DFT results

Formula & System & Method & Remark & NQCC C_Q for ¹⁷O [MHz] & Asymmetry η$_Q$ of the quadrupole coupling tensor \\
\hline
low-density a-InGaZnO$_4$ (ρ = 5.24 g/cm³) & O atom (neighbours Ga at 1.80 Å (which has 4 O), Zn at 1.91 Å (2 O), In at 2.12 Å (5 O); 3.22 Å from the defect) at an O vacancy (charge 0; the missing O was bonded to 2 In, 1 Ga and 1 Zn; nearest metals Ga at 1.6 Å, Zn at 1.7 Å, In at 2.5 Å, In at 3.2 Å and Ga at 3.8 Å) & r2SCAN & such values missed their lab check; a learned potential made the glass; the sign means little, as η is near 1 & 2.78 & 0.99 \\